First-principles data

[r2SCAN] zinc cadmium thiocyanate (C2, monoclinic): energy of formation = 0.1 eV/atom
[r2SCAN+rVV10] KTlCl (Cmcm, orthorhombic): least plasma energy over polarisations = 0.01 eV, share of sunlight that a flat surface absorbs = 44 %, plasmonic quality −ε1/ε2 at 633 nm = 0.96, reflectance at 633 nm = 59 %
[r2SCAN+rVV10] BaMo3S3 (P63/m): energy of formation = -1.1 eV/atom
[r2SCAN] PbBi2Ta2O9 (I4/mmm): net moment = 0.0 μB/atom